the breaking in water of the silicon–oxygen bond of Si(OSiH3)F2-OSiH3, a cluster mimicking SiO2, by NH2OH binding through its own oxygen (3 additional explicit waters, etchant concentration 1 mol/L, associative mechanism, alternative to the lowest-energy path located) was studied in ωB97M-V/SMD//B3LYP-D4 (remark: this method missed its lab check), where its maximum Gibbs energy rise from the reactants or any minimum to a later transition state at 25 °C equals 51.7 kJ/mol.
Within CCSD(T)//ωB97X-D3(BJ), the gas-phase ion-pair formation e⁻ + EtCOMe → CH3CH2CO⁺ + CH3⁻ + e⁻ (parent molecule: 2-butanone) (remark: not checked against measurements) is found to have a 0 K thermochemical threshold energy of 10.26 eV.
Within r2SCAN-D4//ωB97X-D3(BJ), the gas-phase dissociative ionization e⁻ + Ge(O)H2 → GeH2 + O⁺ + 2 e⁻ (remark: not checked against measurements) is found to have a 0 K thermochemical threshold energy of 18.39 eV.
An O atom (neighbours Ga at 1.80 Å (which has 4 O), Zn at 1.89 Å (4 O), Zn at 1.93 Å (4 O); 3.23 Å from the defect) at interstitial H (charge -1; as H on metal; nearest metals Ga at 1.6 Å, Ga at 2.1 Å, Ga at 2.9 Å, Zn at 3.1 Å and Zn at 3.2 Å) in amorphous Ga-Zn oxide (Ga:Zn = 2:1) was studied in LAK on r2SCAN geometries (remark: such values missed their lab check; a learned potential made the glass; usually not the lowest form at this charge; includes a lasting rearrangement of the glass), where its electric quadrupole coupling constant C_Q of the O-17 nucleus equals 4.93 MHz and its asymmetry parameter of the nuclear quadrupole interaction equals 0.41.
Within rev-vdW-DF2, cleavage of iodine from surface-bound TaI2, with TaI and I both staying adsorbed, on TaSi2(10-12) terminated by silicon (remark: this method puts whole depositions too far uphill; the surface itself rearranges) is found to have a reaction energy E_rxn, non-interacting separate adsorbates of -0.05 eV.
Within r2SCAN+rVV10//rev-vdW-DF2, CH2CHCHCH2/Rh(111) (slab cell with a surface area of 1.01 nm²) (remark: the slab's lower magnetic state isn't used) is found to have an average binding energy per adsorbate at 1.0 per nm², with negative meaning bound of -2.73 eV, an average binding energy per adsorbate at 2.0 per nm², with negative meaning bound of -2.63 eV, an average binding energy per adsorbate at 3.0 per nm², with negative meaning bound of -2.57 eV and an average binding energy per adsorbate at 4.0 per nm², with negative meaning bound of -2.13 eV.
An O atom (bonded to 4 In; 2.85 Å from the defect) at an O vacancy holding one H (charge +1; as H on metal; the missing O was bonded to 3 In; nearest metals In at 2.0 Å, In at 2.1 Å, In at 2.2 Å, In at 3.2 Å and Ga at 3.6 Å) in amorphous In-Ga-Zn oxide (In:Ga:Zn = 3:1:1) was studied in r²SCAN (remark: not checked against measurements; a learned potential made the glass; without the cell's charged background, about 0.2 eV higher per unit of positive charge; with the core hole its sign may differ), where its initial-state O 1s core-level shift (CLS) from the mean O binding energy in the defect-free film equals 0.00 eV and its initial-state ΔBE(O 1s) vs. the same atom without the defect equals 0.21 eV.
The reaction MoCp2H2 → MoH(C5H5)2* + H* (MoCp2H2 = bis(cyclopentadienyl)dihydridomolybdenum) at a full inhibitor layer of bis(dimethylamino)dimethylsilane (bound by SiMe2(NMe2)2 → SiC6H17N2* + ½ H2; 2.0 per nm²) on clean Mo(110) (in-plane cell area 1.54 nm²) was studied in rev-vdW-DF2//r2SCAN+rVV10 (remark: not checked against measurements; from a constrained structure, not a true saddle; the inhibitors move aside, over an unknown barrier; the top may be a constrained point on the way into the layer), where its transition-state energy referenced to the reactants at infinite separation equals 0.98 eV and its TS energy on the inhibited surface relative to that on the uninhibited surface, each at its best site equals 3.89 eV.
Within rev-vdW-DF2, the reaction CH2CCH* → CH2C* + CH* on Ni/Si-terminated NiSi(010) (axes b < a < c) is found to have a C–C separation in the transition state of the bond undergoing scission of 2.06 Å, a rigid-slab imaginary frequency at the first-order saddle point, given as a positive number of 275 1/cm, a net charge on the adsorbate at the saddle point (Bader partitioning) of -2.10 e and a ΔZPE‡ (forward) of -0.08 eV.
HfCl4 adsorbed on a full inhibitor layer of hexafluoroacetylacetone (enol) (bound by Hhfac → C5HO2F6* + ½ H2; 2.5 per nm²) on clean Ru(0001) (in-plane cell area 1.57 nm²) was studied in rev-vdW-DF2//r2SCAN+rVV10 (remark: not checked against measurements), where its adsorption energy for molecular (undissociated) adsorption, negative if favourable equals -0.31 eV.
Within r²SCAN, Bi at an Ta site in a-TaN (average over sites) (remark: not checked against measurements; a learned potential made the glass) is found to have a site-substitution energy against elemental bulk Bi and Ta of 4.92 eV.
Within r2SCAN + T-matrix and Boltzmann transport, the point defect Se(P) in zinc-blende indium phosphide (F-43m) (charge state +1, free-carrier scattering neglected, defect concentration 1 × 10²⁰ cm⁻³, T = 300 K, RTA) (remark: this method missed its lab check on dopants that give free carriers; the defect's scattering is probably a little low) is found to have a frequency below which phonons contribute 50% of κL of 1.3 THz and a cutoff phonon mean free path for 50% accumulation of κ_lat of 370 nm.
Within PBEsol on HSE06 geometries, interstitial Zr in diamond cubic Si (Fd-3m) (charge +1, spin 3/2, about Td symmetry, nucleus: Si with 4 Si at 2.35 to 2.36 Å, 5.96 Å from the atom with the most spin, mean of 12 alike) (remark: the isotropic part lacks core polarization) is found to have an isotropic ²⁹Si hyperfine parameter A_iso of -4.55 MHz and an axial spin-dipolar term b of the ²⁹Si A-tensor (A∥ = a_iso + 2b) of -0.34 MHz.
the HF-promoted aqueous hydrolysis of SiH3-F at the Si-F bond (3 additional explicit water molecules, 1 M etchant, associative mechanism) was studied in r2SCAN-D4/SMD//B3LYP-D4 (remark: this method missed its lab check; no saddle was found, so a constrained structure stands in for it), where its Gibbs free energy of the first transition state (Si-O bond formation) relative to the separated reactants at 25 °C equals 27.1 kJ/mol.
A Ga atom (bonded to 5 O; 3.75 Å from the defect) at interstitial H (charge -1; as H on metal; nearest metals Ga at 1.6 Å, In at 2.1 Å, In at 2.7 Å, Zn at 3.3 Å and In at 3.4 Å) in InGaZnO4 in the amorphous state was studied in LAK on r2SCAN geometries (remark: such values missed their lab check; a learned potential made the glass; usually not the lowest form at this charge), where its ⁷¹Ga quadrupole coupling constant (C_Q) equals 31.9 MHz.
Within r2SCAN+rVV10, monoclinic Hf0.5Zr0.5O2 (P21/c) alloyed with Ge and Ti at 6.25% and 6.25% of the metal sites, respectively (fully relaxed, single Hf14Zr14Ge2Ti2O64 SQS) is found to have a β of 98.7 degrees and a volume per cation of 34.17 Å3.
Ru_4 on bare β-Mo2N-type tetragonal W2N(001) was studied in GGA-PBEsol (remark: the surface is metastable, as it has a lower form; the same calculation in r2SCAN+rVV10 missed its lab check; reactions weren't searched for, so a lower one may exist), where its energy difference E(surface bonds broken) − E(lowest intact form) equals -2.62 eV.
the aqueous cleavage of the Si-Si bond of SiH2(OH)-SiH2PH2 (a cluster model of phosphorus-doped silicon) by F⁻ (3 additional explicit water molecules, 1 M etchant, associative mechanism) was studied in B3LYP-D4/C-PCM (remark: this method missed its lab check), where its Gibbs free energy rise ΔG (25 °C, between the two barrier-defining points of ωB97M-V) equals 73.4 kJ/mol.
Within RPBE, TiN (Fm-3m) (in tension along [210], other stresses relaxed) (remark: the same calculation in r2SCAN missed its lab check; in r2SCAN an instability sets in before the peak) is found to have an ideal tensile strength (first maximum of the true stress) of 31.7 GPa.
Within rev-vdW-DF2, the reaction Ta(CH3)3Cl2* + Al(CH3)2* → Ta(CH3)3Cl* + Al(CH3)2Cl* on Al-terminated Al3Ta(110) (remark: this method puts whole depositions too far uphill; an adsorbed state has a lower form, perhaps behind a barrier) is found to have a reaction energy E_rxn, non-interacting separate adsorbates of -2.24 eV.
The etch reaction YF3(s) + 2 NH3(g) → YF3(NH3)2(g) of bulk YF3 (Pnma) was studied in r2SCAN+rVV10, where its overall reaction energy per atom removed equals 2.39 eV.
gaseous TeH(tBu)⁻ (doublet, in loosely held pieces, anion of: (tert-butyl)hydridotellurium) was studied in ωB97X-D3(BJ), where its shortest Te–H distance equals 1.663 Å and its shortest Te–C distance equals 4.253 Å.
Within r2SCAN+rVV10, a C atom (bonded to 2 H, C and N; one of 2 alike) of intact adsorbed SiMe3(NEt2) on dried amorphous SiO2, with strained, exposed Si and 1.4 free OH per nm² (coverage 0.69 per nm²) (remark: one small patch, and a learned potential made the glass; the surface is metastable, as it has a lower form) is found to have a bond length d(C-H) of 1.09 Å, a r(C-C) of 1.52 Å, a bond length d(C-N) of 1.52 Å and a height above the topmost non-hydrogen atom of the adsorbate-free surface of 0.7 Å.
Within r2SCAN+rVV10//rev-vdW-DF2, an AlH3Cl adsorbate on γ-phase TiAl(110) with Al termination (remark: the same calculation in rev-vdW-DF2 missed its lab check; a bond is so stretched that an adsorbate may be little more than its pieces; the slab's lower magnetic state isn't used) is found to have a formation energy relative to Al(s), HCl(g) and H2(g) of -2.78 eV.